Calculated properties

At the HSE06 level, RbGaH4 (F-43m) shows a computed VBM–CBM gap of 5.9 eV.
According to SOGGA, SrCuGe₃ (I4mm) has a cell volume per atom of 19 Å3/atom.
According to LDA, Zn3In2O6 (R3m) (-1.5% biaxial strain in the (0001) plane) has a computed smallest direct gap of 0.393 eV. Experimentally, unstrained Zn3In2O6 (lamellar, wurtzite-type ZnO slabs interspersed with InO3 lamella, R-3m) has a band gap of 2.6 eV.
According to r2SCAN, TaRu₃Zn₂ (P4/mmm) has a DOS near EF (about ±0.4 eV) of 0.701 states/eV per atom and a highest Gamma-point phonon wavenumber of the calculated cell of 247.3 cm-1.
According to PET-OMat-S (machine-learned potential), VMn3Ga2C2 (P3m1) has a Voigt–Reuss–Hill shear modulus of 96.93 GPa, a VRH Young's modulus of 241.6 GPa, a single-crystal elastic constant C11 of 280.6 GPa, a single-crystal elastic constant C12 of 86.74 GPa, a single-crystal elastic constant C13 of 106.5 GPa and a single-crystal elastic constant C33 of 267.7 GPa.
At the LDA level, K₂NaNbO₄ (I4̄) shows a computed smallest direct gap of 3.758 eV.
At the r2SCAN level, Ga₃AlPAs₃ (Pmm2) (+1.5% [010] uniaxial strain, lateral dimensions fixed) (remark: doubtful) shows an average high-frequency dielectric constant of 10.28 and a long-wavelength index of refraction (isotropic average) of 3.206.
According to PET-OMAD-S (machine-learned potential), Cd₂Pb₂SeTe₃ (R3m) has a formation energy from the elements of -0.3 eV per atom.